Calculated properties

- Cd$_{3}$Se$_{2}$Te [No. 164], point defect Br$_{\mathrm{Te}}$, 1 in every 4 substituted: DFT (PBE) substitution energy E$_{sub}$ -1.29 eV